Calculated properties

* Zr2CO (space group R-3m), (10-14) surface plane, outermost layer Zr2CO, subsurface Zr2CO: DFT (r2SCAN) outer atoms move out from slab middle (O) 0.00 Å, outer atoms move out from slab middle (C) 0.08 Å
* ordered Ba0.8Ca0.2S (space group R-3m), (10-14) surface plane, outermost layer a half-occupied layer of CaS, subsurface Ba: r2SCAN+rVV10 outer atoms move out from slab middle (S) -0.01 Å, outer atoms move out from slab middle (Ca) -0.65 Å
* Sn7Mg12Ba2 (space group P-3), (11-20) surface plane, outermost layer a half-occupied layer of Ba2Sn, subsurface Mg: DFT (r2SCAN) outer atoms move out from slab middle (Sn) 0.05 Å, outer atoms move out from slab middle (Ba) -0.21 Å
* MoAs2 (space group C2/m), (20-1) surface, ending in As over As and Mo: DFT (r2SCAN) outer atoms move out from slab middle (As) 0.03 Å
* MnP-type WP (space group Pnma), (100) surface, ending in P over W: DFT (r2SCAN) outer atoms move out from slab middle (P) -0.15 Å
* MoMnSr2O6 (space group I4/m), (001) surface plane, outermost layer a half-occupied layer of Sr, subsurface O: r2SCAN+U outer atoms move out from slab middle (Sr) -0.49 Å
* CuEr3SiS7 (space group P6_3), (11-20) surface plane, outermost layer Er (out of ErS), subsurface Er, S (out of ErS) and 2 S: DFT (r2SCAN) outer atoms move out from slab middle (Er) -0.63 Å
* PrTeCl (space group P4/nmm), (101) surface plane, outermost layer Te, subsurface Cl: r2SCAN+rVV10 outer atoms move out from slab middle (Te) 0.00 Å
* Ba(BF4)3 (space group P63/m), (10-11) surface, ending in half a plane of F over half a plane of F, F (out of BF), B (out of BF), half a plane of F, B, half a plane of F and 3 F: DFT (r2SCAN) (remark: The work function lies outside the usual range, so it may be wrong) outer atoms move out from slab middle (F) -0.41 Å
* Bi4Pt3La3 (space group I-43d), (110) surface plane, outermost layer a half-occupied layer of Bi, subsurface LaPt: r2SCAN+rVV10 outer atoms move out from slab middle (Bi) -0.25 Å
* SrGeOSe2 (space group P2_12_12_1), (001) surface plane, outermost layer Se, subsurface Sr: DFT (r2SCAN) outer atoms move out from slab middle (Se) -0.03 Å
* IrFeZnO6 (space group P-31c), (0001) surface plane, outermost layer a half-occupied layer of Zn, subsurface 3 O: DFT (r2SCAN) outer atoms move out from slab middle (Zn) -0.83 Å
* BiNd2N (space group P4/nmm), (100) surface plane, outermost layer BiNd2N, subsurface BiNd2N: r2SCAN+rVV10 outer atoms move out from slab middle (Bi) 0.05 Å, outer atoms move out from slab middle (N) -0.11 Å
* orthorhombic MnFeP (space group Pnma), (101) surface, ending in MnP over Mn: DFT (r2SCAN) outer atoms move out from slab middle (Mn) -0.09 Å, outer atoms move out from slab middle (P) 0.04 Å
* GaBa2LiS4 (space group P2_1/m), (001) surface plane, outermost layer Ba, subsurface S: r2SCAN+rVV10 outer atoms move out from slab middle (Ba) -0.23 Å
* Cr4GeS8 (space group F-43m), (110) surface plane, outermost layer S (out of CrS2), subsurface CrS (out of CrS2) and Cr2GeS4: DFT (r2SCAN) outer atoms move out from slab middle (S) -0.10 Å